Relaxed structures from a DFT study of a Si vacancy near the interface of HfO2 on Si(001)

They can include metastable forms and reference structures, such as a clean host or a free molecule. Learned potentials proposed many of the starting structures, and made any amorphous part.

A periodic cell (H4Hf39O90Si103, charge -1, net moment 1 μB), relaxed in r2SCAN:
236
Lattice="10.8885 0 0 0 10.8885 0 -0.3885 -0.5417 31.6355" pbc="T T T"
O 6.694 9.592 0.017
O 1.475 9.371 0.141
O 1.404 4.142 0.23
Si 7.799 8.354 0.426
Si 0.267 10.451 0.46
Si 2.531 2.974 0.57
Si 0.114 5.049 0.724
Si 2.545 8.24 0.666
Si 5.724 10.797 0.672
Si 6.027 4.855 0.783
Si 7.685 3.084 0.899
Si 1.336 1.29 1.747
Si 9.461 9.429 1.775
Si 4.144 3.995 1.937
Si 1.292 6.706 1.916
Si 6.852 6.731 1.911
Si 4.118 9.508 1.86
Si 6.936 1.278 2.189
Si 9.534 3.842 2.153
Si 2.706 -0.02 3.155
Si 2.727 5.396 3.231
Si 5.416 8.094 3.217
Si 10.783 8.08 3.187
Si 8.211 5.42 3.336
Si 5.385 2.608 3.367
Si 0.004 2.344 3.467
Si 8.431 10.792 3.477
Si 1.162 9.623 4.447
Si 1.329 4.006 4.531
Si 6.782 9.475 4.543
Si 6.712 4.097 4.625
Si 3.957 6.846 4.59
Si 3.962 1.303 4.656
Si 9.491 6.807 4.679
Si 10.444 0.362 5.271
Si 5.377 -0.068 5.916
Si -0.027 5.389 5.922
Si 2.522 8.242 5.883
Si 2.619 2.705 5.98
Si 8.03 2.738 6.005
Si 5.311 5.472 5.962
Si 8.073 8.16 5.977
Si 1.065 1.337 7.078
Si 9.437 9.698 7.101
Si 6.671 1.342 7.304
Si 3.963 4.091 7.319
Si 9.436 4.089 7.281
Si 1.247 6.824 7.287
Si 6.684 6.82 7.303
Si 3.938 9.524 7.256
Si 2.495 0.024 8.499
Si 10.721 8.251 8.541
Si 8.052 -0.017 8.627
Si 10.767 2.7 8.604
Si 8.053 5.455 8.618
Si 5.282 8.164 8.635
Si 5.305 2.711 8.664
Si 2.591 5.459 8.672
Si 3.853 1.345 9.943
Si 1.231 9.54 9.933
Si 9.396 1.374 9.981
Si 1.202 4.071 10.001
Si 6.7 4.098 9.974
Si 3.968 6.802 10.032
Si 9.39 6.844 9.959
Si 6.634 9.53 9.989
Si -0.109 0.014 11.311
Si 5.22 -0.004 11.326
Si 8.049 2.759 11.335
Si 7.962 8.122 11.335
Si 2.573 8.184 11.331
Si 2.552 2.703 11.371
Si 5.332 5.413 11.369
Si 10.735 5.458 11.352
Si 6.581 1.446 12.599
Si 9.367 9.524 12.567
Si 3.95 4.049 12.711
Si 1.253 6.798 12.697
Si 1.203 1.35 12.775
Si 9.384 4.096 12.765
Si 6.645 6.754 12.789
Si 3.892 9.514 12.76
Si 7.982 0.06 13.792
Si 10.694 8.168 13.939
Si 5.277 2.709 14.124
Si 2.65 5.432 14.077
Si 5.223 8.104 14.118
Si 2.548 -0.008 14.176
Si -0.12 2.752 14.152
Si 8.006 5.388 14.192
Si 6.68 9.608 15.145
Si 9.237 1.34 15.285
Si 9.475 6.785 15.4
Si 1.12 9.44 15.416
Si 1.316 4.112 15.512
Si 3.963 1.318 15.564
Si 6.599 4.038 15.6
Si 3.927 6.741 15.625
Si 8.108 8.353 16.425
Si 10.319 -0.271 16.549
Si 1.988 7.641 16.648
Si 0.34 5.886 16.716
Si 5.549 -0.008 16.751
Si 7.679 2.302 16.78
Si 2.909 2.976 16.895
Si 5.141 5.216 17.102
O 9.171 9.499 17.2
O 6.636 1.115 17.33
O 6.984 7.665 17.341
O 4.027 4.032 17.58
O 10.575 0.439 18.019
H 8.377 2.842 17.974
H 2.175 8.081 18.05
O 4.998 9.9 17.976
O -0.027 5.438 18.23
O 2.344 2.34 18.3
O 5.727 5.769 18.537
Hf 5.958 8.005 19.033
Hf 9.211 10.232 19.3
O 7.693 8.994 19.426
Hf 0.976 1.401 19.458
O 1.647 10.295 19.548
O 3.885 7.886 19.593
Hf 3.653 9.997 19.708
O 10.553 2.843 19.786
O 8.059 0.889 19.886
O 4.3 1.062 19.945
O 8.559 6.162 19.868
O 5.942 3.018 20.047
Hf 10.093 4.866 19.962
Hf 3.908 3.173 20.21
O 10.085 8.748 20.316
O 2.442 4.561 20.499
Hf 6.798 4.966 20.451
O 8.476 3.782 20.648
O 5.455 9.727 20.639
O 10.462 0.381 20.785
Hf 6.22 0.891 20.781
O 6.491 7.138 20.755
O 2.054 1.97 21.076
O 4.779 5.065 21.056
Hf 3.304 6.615 21.149
Hf 8.354 7.856 21.191
Hf 9.183 2.016 21.372
Hf 0.828 9.577 21.482
O 0.302 5.277 21.557
O 1.483 7.644 21.596
O 2.92 10.075 21.643
O 7.574 9.902 21.921
O 7.294 1.94 22.178
O 4.007 2.887 22.25
Hf 1.626 3.807 22.297
O 4.386 7.665 22.342
O 9.095 6.36 22.446
O 6.862 4.973 22.498
O -0.261 2.818 22.568
O 5.22 0.486 22.654
Hf 3.176 0.876 22.75
Hf 5.657 9.112 22.775
O 10.142 8.738 22.869
O 3.001 5.424 22.957
Hf 0.12 6.755 23.025
Hf 4.992 4.529 23.242
O 1.034 -0.267 23.281
O 7.372 7.971 23.282
O 9.179 0.764 23.425
O 1.998 2.252 23.689
Hf 8.583 9.748 23.744
Hf 7.782 6.016 24.049
Hf 0.171 1.473 24.103
Hf 6.773 1.5 24.094
O 0.817 5.029 24.077
O 6.016 3.261 24.364
O 1.608 7.7 24.362
O 3.281 -0.243 24.495
O 5.671 5.995 24.544
O 6.605 10.365 24.471
O 4.929 8.572 24.779
O 9.883 6.649 24.863
Hf 2.585 5.949 24.979
O 3.634 4.2 25.135
O 8.496 4.416 25.22
Hf 1.614 9.565 25.239
O 5.1 1.376 25.63
O 0.195 2.845 25.559
O 8.796 9.597 25.727
O 0.697 0.393 25.804
O 7.958 1.513 25.78
Hf 10.452 4.785 25.795
O 7.591 7.015 25.904
Hf 4.797 10.288 25.881
Hf 5.616 7.254 26.162
Hf 4.301 2.969 26.515
O 1.359 5.588 26.558
O 3.601 6.777 26.552
Hf 9.371 7.755 26.602
O 0.3 8.709 26.703
O 3.051 9.433 26.729
Hf 7.725 3.298 26.862
O 5.87 4.205 26.909
O 6.168 9.197 27.077
Hf 7.966 -0.116 27.324
Hf 0.419 1.809 27.383
O 2.419 2.689 27.417
O 9.715 3.364 27.375
O 9.854 5.976 27.542
O 9.782 0.466 27.898
O 4.432 0.335 27.999
O 7.091 1.728 28.047
Hf 2.211 6.557 28.15
O 5.976 6.777 28.214
O 8.863 8.876 28.248
O 1.386 0.183 28.549
O 7.773 4.356 28.736
Hf -0.133 9.697 28.737
Hf 3.041 9.867 28.668
O 4.684 2.952 28.757
O 3.58 5.255 28.814
Hf 5.781 4.885 28.917
O 1.602 8.384 28.944
O 0.432 2.907 29.144
Hf 9.979 4.567 29.079
O 6.948 -0.422 29.164
O 1.081 5.303 29.228
Hf 5.618 1.174 29.335
Hf 2.399 3.554 29.267
Hf 6.39 8.515 29.283
O 4.435 8.721 29.486
O 7.568 7.344 30.508
O 10.251 10.188 30.577
O 2.803 2.253 30.717
O 5.504 4.703 30.844
O 4.94 0.33 31.043
O 9.754 4.871 31.028
H 7.523 2.139 31.079
H 2.773 7.024 31.12

A periodic cell (H4Hf39O90Si103, charge +2), relaxed in HSE06:
236
Lattice="10.8885 0 0 0 10.8885 0 -0.3885 -0.5417 31.6355" pbc="T T T"
Si 0.599 10.411 0.26
O 1.301 4.247 0.376
Si 7.895 8.321 0.547
Si 2.439 3.083 0.612
Si 0.116 5.341 0.619
Si 2.885 8.492 0.663
Si 5.982 5.016 0.817
O 7.356 9.819 0.926
Si 7.662 3.278 1.034
Si 6.189 0.067 1.104
Si 10.137 8.763 1.341
Si 1.256 1.346 1.735
Si 1.317 7.06 1.79
Si 4.078 4.138 1.948
Si 9.486 4.277 2.048
Si 6.81 6.832 2.037
Si 4.299 9.755 2.025
Si 7.174 1.581 2.639
Si 2.691 0.15 3.21
Si 10.747 2.687 3.184
Si 2.612 5.544 3.229
Si 5.357 8.156 3.332
Si 10.82 8.248 3.42
Si 5.366 2.847 3.48
Si 8.146 5.581 3.452
Si 9.075 1.52 4.376
Si 1.214 4.128 4.534
Si 1.266 9.74 4.597
Si 3.917 1.492 4.696
Si 3.858 6.914 4.671
Si 6.65 4.302 4.763
Si 9.47 6.905 4.77
Si 6.464 9.372 4.943
Si 10.545 0.137 5.795
Si 5.278 0.14 6.044
Si 2.538 2.849 5.992
Si 8.003 2.858 5.996
Si -0.069 5.481 6.004
Si 2.528 8.316 5.995
Si 5.228 5.604 6.052
Si 8.12 8.281 6.09
Si 1.071 1.478 7.221
Si 9.391 4.179 7.336
Si 6.672 1.478 7.375
Si 3.899 4.183 7.381
Si 1.226 6.893 7.365
Si 6.6 6.953 7.374
Si 3.899 9.617 7.365
Si 9.405 9.691 7.39
Si 2.472 0.125 8.598
Si 8.011 5.554 8.649
Si 7.995 0.103 8.744
Si 5.266 2.808 8.71
Si 10.71 2.815 8.69
Si 2.564 5.542 8.748
Si 5.257 8.29 8.734
Si 10.727 8.254 8.702
Si 3.839 1.438 10.008
Si 6.65 4.204 10.007
Si 9.341 6.885 10.048
Si 1.214 9.62 10.016
Si 9.368 1.472 10.061
Si 1.174 4.157 10.067
Si 3.937 6.893 10.089
Si 6.604 9.627 10.085
Si -0.141 0.093 11.364
Si 5.18 0.08 11.392
Si 2.522 2.781 11.418
Si 8.007 2.864 11.367
Si 5.298 5.502 11.409
Si 10.698 5.515 11.417
Si 7.927 8.192 11.395
Si 2.549 8.262 11.39
Si 6.546 1.54 12.618
Si 9.341 9.591 12.6
Si 3.922 4.13 12.734
Si 1.222 6.866 12.73
Si 1.177 1.42 12.81
Si 9.349 4.16 12.809
Si 6.609 6.824 12.832
Si 3.86 9.584 12.807
Si 7.95 0.141 13.785
Si 10.66 8.225 13.959
Si 5.244 2.787 14.132
Si 2.623 5.501 14.094
Si 5.183 8.165 14.147
Si 2.51 0.053 14.199
Si -0.153 2.81 14.174
Si 7.971 5.449 14.214
Si 6.651 9.677 15.121
Si 9.202 1.397 15.284
Si 9.443 6.836 15.407
Si 1.091 9.485 15.419
Si 3.94 1.382 15.544
Si 1.292 4.169 15.507
Si 6.573 4.092 15.601
Si 3.895 6.793 15.644
Si 8.051 8.394 16.395
Si 10.268 -0.245 16.514
Si 1.946 7.681 16.645
Si 5.517 0.051 16.721
Si 0.306 5.926 16.706
Si 7.645 2.351 16.775
Si 2.888 3.023 16.875
Si 5.123 5.257 17.094
O 9.12 9.535 17.15
O 6.593 1.173 17.302
O 6.888 7.708 17.254
O 4.011 4.068 17.569
O 4.949 9.954 17.913
O 10.527 0.449 17.98
H 8.341 2.884 17.969
H 2.117 8.117 18.045
O -0.055 5.433 18.197
O 2.353 2.355 18.273
O 5.734 5.784 18.52
Hf 5.967 7.989 19.024
Hf 9.188 10.207 19.262
Hf 0.957 1.367 19.39
O 7.731 8.908 19.352
O 1.64 10.282 19.443
O 3.883 7.871 19.505
Hf 3.633 9.961 19.629
O 10.528 2.804 19.738
O 8.509 6.101 19.785
O 8.036 0.854 19.861
Hf 10.06 4.812 19.909
O 4.244 1.036 19.963
O 5.92 2.976 19.99
Hf 3.876 3.158 20.081
O 10.123 8.703 20.189
O 2.436 4.535 20.405
Hf 6.795 4.931 20.42
O 5.479 9.706 20.532
O 8.454 3.729 20.598
O 10.458 0.337 20.733
Hf 6.188 0.929 20.725
O 6.503 7.159 20.791
O 2.019 1.94 21
O 4.771 5.033 20.972
Hf 3.246 6.551 21.023
Hf 8.438 7.792 21.126
Hf 9.179 1.975 21.324
Hf 0.803 9.503 21.393
O 0.315 5.18 21.48
O 1.451 7.57 21.489
O 2.867 10.022 21.551
O 7.673 9.741 21.816
O 3.946 2.879 22.128
O 7.3 1.903 22.159
Hf 1.636 3.725 22.224
O 4.344 7.588 22.219
O 9.099 6.208 22.345
O -0.254 2.738 22.532
O 6.839 4.835 22.463
O 5.243 0.457 22.566
Hf 3.224 0.834 22.582
Hf 5.742 8.909 22.565
O 10.098 8.588 22.712
O 2.965 5.408 22.836
Hf 0.113 6.654 22.925
Hf 4.926 4.481 23.119
O 7.429 7.845 23.241
O 0.934 10.465 23.258
O 9.151 0.699 23.42
O 2.023 2.123 23.602
Hf 8.607 9.65 23.666
Hf 0.186 1.381 24.039
O 0.819 4.942 24.003
Hf 7.811 5.893 23.981
Hf 6.809 1.392 24.064
O 3.302 -0.337 24.323
O 5.706 3.024 24.311
O 1.571 7.641 24.261
O 6.641 10.259 24.283
O 5.731 5.814 24.505
O 5.009 8.384 24.585
O 9.878 6.524 24.775
O 3.587 4.196 24.916
Hf 2.539 5.923 24.868
Hf 1.643 9.52 25.117
O 8.477 4.281 25.212
O 0.25 2.753 25.508
Hf 4.843 10.082 25.609
O 0.772 0.329 25.74
O 5.242 1.128 25.728
Hf 10.462 4.672 25.715
O 8.772 9.497 25.665
O 7.938 1.424 25.793
O 7.618 6.907 25.842
Hf 4.388 2.888 26.114
Hf 5.64 7.101 26.055
O 3.606 6.718 26.438
O 1.378 5.495 26.479
Hf 9.389 7.663 26.498
O 0.315 8.651 26.595
O 3.133 9.444 26.618
Hf 7.785 3.177 26.94
O 5.842 3.928 26.96
O 6.073 9.067 26.974
Hf 8.019 -0.185 27.31
Hf 0.518 1.714 27.321
O 2.66 2.583 27.312
O 9.792 3.271 27.348
O 9.928 5.883 27.477
O 9.857 0.378 27.81
Hf 2.281 6.435 28.049
O 6.003 6.611 28.09
O 7.232 1.622 28.161
O 8.932 8.767 28.161
O 4.403 0.351 28.399
O 1.437 0.07 28.452
Hf -0.056 9.564 28.564
Hf 3.097 9.791 28.571
O 7.827 4.281 28.735
O 3.693 5.147 28.713
O 1.648 8.239 28.82
O 0.605 2.827 29.043
Hf 10.152 4.507 28.983
Hf 5.821 4.747 28.974
Hf 6.314 8.389 29.056
O 6.993 10.287 29.096
Hf 2.621 3.418 29.162
O 1.238 5.172 29.185
O 4.869 2.903 29.257
Hf 5.787 1.089 29.506
O 4.45 8.628 29.506
O 10.391 10.036 30.476
O 7.26 7.54 30.627
O 2.717 2.274 30.816
O 5.586 4.983 30.928
O 9.85 5.096 30.877
H 7.576 2.19 31.298
H 3.152 7.081 31.29
O 5.494 0.358 31.398
O 1.675 9.185 31.572

A periodic cell (H4Hf39O90Si103, charge +1, net moment 1 μB), relaxed in HSE06:
236
Lattice="10.8885 0 0 0 10.8885 0 -0.3885 -0.5417 31.6355" pbc="T T T"
O 1.342 4.268 0.308
Si 0.58 10.424 0.276
Si 7.879 8.328 0.507
Si 2.467 3.095 0.601
Si 0.134 5.336 0.616
Si 2.863 8.5 0.649
O 7.271 9.833 0.719
Si 5.985 4.975 0.804
Si 6.135 0.095 0.998
Si 7.681 3.268 1.009
Si 10.109 8.79 1.358
Si 1.268 1.361 1.723
Si 1.311 7.057 1.786
Si 4.088 4.13 1.962
Si 9.503 4.266 2.029
Si 6.784 6.842 1.988
Si 4.295 9.749 1.988
Si 7.175 1.55 2.571
Si 2.701 0.146 3.191
Si 10.753 2.683 3.181
Si 2.627 5.547 3.239
Si 5.392 8.201 3.329
Si 8.144 5.588 3.405
Si 10.807 8.231 3.423
Si 5.375 2.808 3.464
Si 9.074 1.478 4.336
Si 1.222 4.12 4.528
Si 3.905 6.931 4.637
Si 1.277 9.722 4.578
Si 3.938 1.46 4.699
Si 6.662 4.283 4.725
Si 6.675 9.569 4.697
Si 9.441 6.902 4.772
Si 10.542 0.104 5.775
Si 5.302 0.06 5.994
Si 2.544 2.823 5.976
Si 8 2.822 5.962
Si 10.804 5.465 5.986
Si 5.242 5.585 6.027
Si 2.544 8.294 5.976
Si 8.04 8.273 6.05
Si 1.075 1.444 7.203
Si 6.653 1.44 7.333
Si 9.387 4.142 7.314
Si 1.228 6.873 7.339
Si 3.918 9.605 7.337
Si 9.386 9.639 7.346
Si 3.908 4.163 7.357
Si 6.63 6.916 7.357
Si 2.477 0.084 8.579
Si 8.005 5.508 8.637
Si 7.996 0.075 8.705
Si 5.269 2.777 8.687
Si 10.71 2.781 8.669
Si 2.564 5.517 8.724
Si 5.26 8.249 8.703
Si 10.722 8.228 8.676
Si 3.839 1.407 9.987
Si 9.363 1.437 10.04
Si 1.175 4.128 10.046
Si 6.655 4.161 9.999
Si 9.344 6.848 10.025
Si 1.208 9.592 9.999
Si 3.94 6.865 10.07
Si 6.605 9.594 10.054
Si 5.185 0.048 11.37
Si 10.743 0.062 11.35
Si 2.523 2.75 11.4
Si 8.005 2.822 11.36
Si 5.297 5.467 11.394
Si 10.7 5.484 11.402
Si 2.549 8.232 11.373
Si 7.93 8.162 11.371
Si 6.549 1.498 12.616
Si 9.338 9.559 12.589
Si 3.923 4.095 12.723
Si 1.225 6.835 12.718
Si 1.176 1.39 12.796
Si 9.35 4.127 12.796
Si 6.612 6.794 12.813
Si 3.864 9.554 12.791
Si 7.949 0.1 13.789
Si 10.663 8.196 13.947
Si 5.243 2.748 14.127
Si 2.623 5.466 14.085
Si 5.189 8.135 14.134
Si 2.514 0.024 14.187
Si -0.153 2.779 14.166
Si 7.973 5.42 14.202
Si 6.652 9.64 15.132
Si 9.206 1.363 15.284
Si 9.448 6.808 15.397
Si 1.094 9.458 15.41
Si 3.939 1.346 15.549
Si 1.293 4.136 15.503
Si 6.572 4.061 15.592
Si 3.898 6.762 15.628
Si 8.069 8.368 16.401
Si 10.282 -0.268 16.523
Si 1.956 7.655 16.635
Si 5.517 0.014 16.732
Si 0.314 5.902 16.698
Si 7.644 2.32 16.768
Si 2.886 2.993 16.878
Si 5.118 5.226 17.085
O 9.135 9.508 17.167
O 6.595 1.141 17.304
O 6.928 7.682 17.29
O 4.005 4.044 17.56
O 4.96 9.917 17.937
O 10.549 0.424 17.992
H 8.338 2.856 17.963
H 2.139 8.092 18.036
O -0.049 5.425 18.197
O 2.343 2.333 18.278
O 5.723 5.76 18.513
Hf 5.955 7.977 19.023
Hf 9.199 10.196 19.271
Hf 0.965 1.362 19.413
O 7.707 8.931 19.392
O 3.879 7.856 19.546
O 1.638 10.266 19.494
Hf 3.639 9.957 19.664
O 10.543 2.804 19.756
O 8.536 6.111 19.82
O 8.043 0.842 19.863
O 4.269 1.025 19.946
Hf 10.073 4.821 19.915
O 5.925 2.969 20.008
Hf 3.889 3.138 20.143
O 10.095 8.704 20.252
Hf 6.791 4.925 20.419
O 2.438 4.522 20.456
O 8.462 3.733 20.594
O 5.46 9.695 20.579
O 10.457 0.34 20.747
Hf 6.199 0.884 20.741
O 6.493 7.105 20.747
O 2.039 1.934 21.027
O 4.773 5.016 21.009
Hf 3.291 6.56 21.091
Hf 8.377 7.802 21.148
Hf 9.174 1.978 21.325
Hf 0.812 9.515 21.424
O 0.296 5.209 21.505
O 1.469 7.584 21.542
O 2.891 10.031 21.592
O 7.598 9.803 21.875
O 7.294 1.893 22.153
O 3.993 2.835 22.184
Hf 1.613 3.739 22.239
O 4.364 7.617 22.281
O 9.087 6.27 22.389
O -0.271 2.749 22.538
O 6.851 4.871 22.466
O 5.231 0.435 22.609
Hf 3.193 0.832 22.666
Hf 5.679 9.023 22.686
O 10.111 8.645 22.785
O 2.998 5.365 22.896
Hf 0.109 6.688 22.96
Hf 4.971 4.446 23.18
O 0.993 -0.376 23.262
O 7.381 7.889 23.253
O 9.157 0.704 23.422
O 1.996 2.166 23.623
Hf 8.581 9.674 23.695
O 0.815 4.958 24.014
Hf 7.786 5.929 23.991
Hf 0.174 1.393 24.052
Hf 6.786 1.425 24.062
O 1.587 7.632 24.309
O 3.291 -0.31 24.418
O 5.91 3.136 24.351
O 6.614 10.295 24.398
O 5.682 5.897 24.486
O 4.947 8.486 24.692
O 9.875 6.558 24.803
Hf 2.566 5.883 24.894
O 3.624 4.144 25.064
O 8.49 4.323 25.193
Hf 1.634 9.512 25.158
O 0.217 2.763 25.513
O 5.138 1.256 25.673
Hf 10.456 4.694 25.722
O 8.786 9.517 25.687
O 0.729 0.326 25.762
O 7.94 1.439 25.785
Hf 4.803 10.183 25.784
O 7.593 6.924 25.859
Hf 5.611 7.15 26.065
Hf 4.35 2.918 26.407
O 1.363 5.494 26.486
O 3.595 6.713 26.465
Hf 9.367 7.672 26.521
O 0.299 8.646 26.642
O 3.081 9.393 26.676
Hf 7.762 3.22 26.871
O 5.901 4.101 26.9
O 6.135 9.099 27.006
Hf 8.002 -0.169 27.288
Hf 0.471 1.739 27.331
O 9.756 3.292 27.334
O 2.493 2.597 27.358
O 9.894 5.899 27.483
O 9.824 0.387 27.839
Hf 2.233 6.454 28.048
O 4.45 0.265 28.13
O 7.16 1.662 28.097
O 5.95 6.668 28.125
O 8.895 8.781 28.186
O 1.421 0.09 28.491
Hf -0.093 9.59 28.593
Hf 3.056 9.788 28.622
O 7.808 4.299 28.725
O 3.628 5.171 28.726
O 4.743 2.876 28.825
Hf 5.795 4.79 28.908
O 1.646 8.259 28.85
Hf 10.052 4.519 28.999
O 0.497 2.837 29.091
Hf 6.347 8.433 29.088
O 6.985 10.356 29.105
Hf 2.481 3.473 29.193
O 1.162 5.199 29.171
Hf 5.712 1.085 29.382
O 4.493 8.746 29.569
O 10.357 10.048 30.492
O 7.3 7.467 30.583
O 2.773 2.308 30.794
O 5.515 4.77 30.862
O 9.833 5.108 30.892
O 5.41 0.422 31.299
H 7.562 2.215 31.25
H 3.109 7.088 31.26
O 1.645 9.189 31.548

A periodic cell (H4Hf39O90Si103, charge +1, net moment 1 μB), relaxed in HSE06:
236
Lattice="10.8885 0 0 0 10.8885 0 -0.3885 -0.5417 31.6355" pbc="T T T"
O 1.744 9.547 0.049
O 1.358 4.22 0.294
O 6.807 9.701 0.297
Si 0.386 10.436 0.336
Si 7.784 8.37 0.432
Si 2.478 3.042 0.573
Si 0.152 5.287 0.632
Si 2.72 8.395 0.689
Si 5.991 4.886 0.792
Si 5.944 0.066 0.879
Si 7.688 3.169 0.999
Si 9.668 9.246 1.551
Si 1.255 1.337 1.7
Si 4.124 4.006 1.948
Si 6.789 6.796 1.915
Si 1.374 6.862 1.893
Si 9.495 4.2 2.01
Si 4.172 9.722 1.957
Si 7.179 1.391 2.516
Si 2.624 0.096 3.204
Si 10.756 2.639 3.169
Si 2.693 5.417 3.223
Si 5.334 8.128 3.219
Si 10.809 8.133 3.233
Si 5.405 2.684 3.424
Si 8.132 5.543 3.364
Si 9.081 1.413 4.31
Si 1.242 4.053 4.523
Si 1.191 9.622 4.521
Si 3.899 6.848 4.629
Si 3.911 1.402 4.668
Si 6.659 4.215 4.67
Si 9.477 6.862 4.68
Si 6.47 9.317 4.841
Si 10.543 0.052 5.751
Si 8.009 2.779 5.92
Si 10.813 5.429 5.938
Si 2.517 8.24 5.918
Si 5.277 0.052 6
Si 2.545 2.766 5.975
Si 5.26 5.526 5.996
Si 8.111 8.209 6.014
Si 1.075 1.388 7.186
Si 6.673 1.411 7.318
Si 3.91 4.122 7.336
Si 9.398 4.104 7.272
Si 1.225 6.828 7.311
Si 6.626 6.871 7.326
Si 3.892 9.529 7.31
Si 9.388 9.616 7.338
Si 2.482 0.045 8.562
Si 10.715 2.745 8.64
Si 8.028 5.477 8.606
Si 7.994 0.04 8.698
Si 5.275 2.744 8.666
Si 2.566 5.481 8.7
Si 5.262 8.207 8.678
Si 10.728 8.191 8.653
Si 3.846 1.372 9.966
Si 9.369 1.411 10.021
Si 1.177 4.093 10.023
Si 6.658 4.137 9.971
Si 9.352 6.817 10.007
Si 1.213 9.554 9.981
Si 6.601 9.559 10.037
Si 3.939 6.828 10.05
Si -0.137 0.035 11.33
Si 8.011 2.801 11.339
Si 5.189 0.02 11.356
Si 2.528 2.719 11.378
Si 5.303 5.439 11.375
Si 10.708 5.455 11.383
Si 7.934 8.132 11.351
Si 2.556 8.202 11.357
Si 6.554 1.477 12.597
Si 9.342 9.534 12.569
Si 3.925 4.068 12.704
Si 1.227 6.81 12.702
Si 1.182 1.365 12.779
Si 9.354 4.106 12.781
Si 6.616 6.769 12.796
Si 3.866 9.531 12.778
Si 7.956 0.08 13.773
Si 10.668 8.178 13.933
Si 5.249 2.73 14.112
Si -0.147 2.759 14.148
Si 2.626 5.444 14.066
Si 5.197 8.116 14.118
Si 2.519 0.004 14.176
Si 7.978 5.402 14.189
Si 6.656 9.625 15.122
Si 9.212 1.345 15.268
Si 9.448 6.797 15.386
Si 1.095 9.443 15.401
Si 3.942 1.333 15.537
Si 1.293 4.122 15.487
Si 6.573 4.049 15.58
Si 3.901 6.746 15.607
Si 8.076 8.363 16.399
Si 10.289 -0.275 16.523
Si 1.96 7.639 16.62
Si 5.52 0.005 16.723
Si 0.313 5.889 16.686
Si 7.651 2.309 16.75
Si 2.885 2.983 16.864
Si 5.117 5.221 17.075
O 9.142 9.501 17.164
O 6.604 1.129 17.285
O 6.935 7.684 17.291
O 4.002 4.04 17.532
H 8.351 2.844 17.942
O 4.962 9.917 17.932
O 10.552 0.426 17.987
H 2.156 8.07 18.021
O -0.054 5.424 18.185
O 2.326 2.329 18.255
O 5.711 5.765 18.5
Hf 5.949 7.992 19.019
Hf 9.198 10.212 19.273
Hf 0.965 1.381 19.419
O 7.697 8.954 19.392
O 1.636 10.281 19.5
O 3.875 7.875 19.55
Hf 3.64 9.98 19.673
O 10.541 2.821 19.753
O 8.54 6.132 19.828
O 8.043 0.861 19.86
O 4.279 1.045 19.934
Hf 10.074 4.84 19.919
O 5.928 2.992 20.015
Hf 3.897 3.156 20.176
O 10.084 8.726 20.268
Hf 6.79 4.942 20.427
O 2.439 4.544 20.464
O 8.465 3.755 20.601
O 5.456 9.711 20.585
O 10.455 0.36 20.746
Hf 6.203 0.888 20.748
O 6.487 7.115 20.732
O 2.046 1.959 21.028
O 4.773 5.037 21.022
Hf 3.293 6.587 21.106
Hf 8.361 7.825 21.153
Hf 9.172 1.996 21.329
Hf 0.812 9.543 21.433
O 0.291 5.242 21.51
O 1.47 7.612 21.552
O 2.895 10.057 21.597
O 7.582 9.845 21.882
O 7.29 1.912 22.152
O 4.001 2.855 22.206
Hf 1.608 3.773 22.248
O 4.368 7.645 22.292
O 9.084 6.314 22.401
O -0.273 2.778 22.534
O 6.853 4.915 22.471
O 5.222 0.454 22.615
Hf 3.18 0.854 22.689
Hf 5.665 9.066 22.712
O 10.12 8.69 22.808
O 2.997 5.391 22.908
Hf 0.107 6.722 22.972
Hf 4.977 4.481 23.2
O 1.009 -0.327 23.256
O 7.373 7.927 23.252
O 9.159 0.733 23.417
O 1.989 2.207 23.63
Hf 8.575 9.708 23.702
O 0.81 4.994 24.023
Hf 7.779 5.97 24.004
Hf 0.167 1.43 24.057
Hf 6.776 1.461 24.066
O 1.589 7.663 24.318
O 3.286 -0.28 24.435
O 5.958 3.195 24.353
O 6.606 10.33 24.418
O 5.676 5.943 24.497
O 4.944 8.527 24.718
O 9.87 6.601 24.814
Hf 2.567 5.912 24.911
O 3.631 4.174 25.082
O 8.487 4.368 25.197
Hf 1.621 9.541 25.167
O 0.199 2.801 25.514
O 5.114 1.312 25.64
Hf 10.45 4.738 25.734
O 8.779 9.556 25.693
O 0.716 0.361 25.763
O 7.934 1.472 25.784
Hf 4.802 10.232 25.809
O 7.586 6.965 25.87
Hf 5.607 7.194 26.092
Hf 4.33 2.947 26.442
O 1.358 5.533 26.498
O 3.592 6.74 26.483
Hf 9.362 7.715 26.537
O 0.293 8.684 26.654
O 3.07 9.407 26.669
Hf 7.746 3.259 26.858
O 5.889 4.154 26.903
O 6.139 9.142 27.037
Hf 7.985 -0.139 27.298
Hf 0.447 1.778 27.333
O 9.738 3.333 27.335
O 2.458 2.642 27.362
O 9.882 5.941 27.493
O 9.807 0.428 27.846
O 4.441 0.3 28.062
O 7.124 1.701 28.08
Hf 2.223 6.496 28.067
O 5.932 6.725 28.156
O 8.878 8.835 28.194
O 1.409 0.132 28.494
Hf -0.11 9.64 28.624
Hf 3.041 9.824 28.601
O 7.795 4.333 28.721
O 4.706 2.91 28.77
O 3.61 5.214 28.756
Hf 5.788 4.835 28.9
O 1.635 8.311 28.87
Hf 10.025 4.556 29.01
O 6.959 -0.476 29.131
O 0.469 2.876 29.095
Hf 2.448 3.51 29.199
O 1.139 5.239 29.175
Hf 6.347 8.481 29.152
Hf 5.665 1.13 29.352
O 4.467 8.796 29.561
O 7.398 7.383 30.517
O 10.311 10.13 30.492
O 2.765 2.285 30.752
O 5.514 4.681 30.852
O 9.843 5.09 30.92
H 7.575 2.117 31.242
H 3.005 7.094 31.237
O 5.25 0.531 31.279
